r2SCAN meta-GGA run on BaMg13 [Fm-3c] finished: bulk modulus = 34 GPa
r2SCAN meta-GGA run on PtUGe [No. 44] finished: bulk modulus = 121 GPa
r2SCAN meta-GGA run on MnGeO [No. 1] finished: bulk modulus = 65 GPa
r2SCAN+rVV10 run on C6H12N4OS [No. 2] finished: bulk modulus = 17 GPa